Computed values

[r2SCAN+U shifted to the HSE06 gap] Cu(VO)2(PO4)2 (space group P21/c, #14): direct-transition absorption onset at α = 1 × 10⁴ cm⁻¹ = 2.78 eV, calculated absorption onset energy minus bandgap = 0.01 eV, direct-transition absorption onset at α = 10 × 10⁴ cm⁻¹ = 3.11 eV, α_direct at λ = 589 nm = 0.00 per μm, theoretical maximum power conversion efficiency of a 0.5 μm thick solar cell from direct absorption = 5.3 %
[r2SCAN shifted to the HSE06 gap] Cs2Zr(AsO4)2 (space group P-3, #147): direct-transition absorption onset at α = 1 × 10⁴ cm⁻¹ = 6.27 eV, calculated absorption onset energy minus bandgap = 0.18 eV, direct-transition absorption onset at α = 10 × 10⁴ cm⁻¹ = 6.72 eV, α_direct at λ = 589 nm = 0.00 per μm, theoretical maximum power conversion efficiency of a 0.5 μm thick solar cell from direct absorption = 0.0 %
[r2SCAN+U+rVV10 shifted to the HSE06 gap] TlNiInCl6 (space group P312): direct-transition absorption onset at α = 1 × 10⁴ cm⁻¹ = 4.02 eV, calculated absorption onset energy minus bandgap = 0.20 eV, direct-transition absorption onset at α = 10 × 10⁴ cm⁻¹ = 4.82 eV, α_direct at λ = 589 nm = 0.00 per μm, theoretical maximum power conversion efficiency of a 0.5 μm thick solar cell from direct absorption = 0.0 %
[r2SCAN shifted to the HSE06 gap] Na3Cd2Cl7 (space group Cmc21, #36): direct-transition absorption onset at α = 1 × 10⁴ cm⁻¹ = 4.83 eV, calculated absorption onset energy minus bandgap = 0.27 eV, direct-transition absorption onset at α = 10 × 10⁴ cm⁻¹ = 5.38 eV, α_direct at λ = 589 nm = 0.00 per μm, theoretical maximum power conversion efficiency of a 0.5 μm thick solar cell from direct absorption = 0.0 %